DFT results

With r²SCAN, we obtain for an In atom (neighbours O at 2.13, 2.15, 2.24 and 2.26 Å; H at 1.86 Å; nearest metal Zn at 3.11 Å; 1.86 Å from the defect) at interstitial H (charge -1; as H on metal; nearest metals In at 1.9 Å, Zn at 1.9 Å, In at 2.3 Å, Ga at 3.1 Å and In at 3.3 Å) in low-density a-InGaZnO4 model with ρ = 4.75 g·cm⁻³ (remark: not checked against measurements; a learned potential made the glass; usually not the lowest form at this charge; includes a lasting rearrangement of the glass; without the cell's charged background, about 0.2 eV higher per unit of positive charge; with the core hole its sign may differ) an initial-state ΔBE(In 1s) vs. the In mean in the defect-free film of 0.80 eV and a defect-induced initial-state shift in the In 1s binding energy of the same atom of 0.28 eV.